Calculated properties

Formula, Space group, Functional, Bulk elastic modulus [GPa]
SnCa4GeTe6, C2/m, DFT-HSE06, 42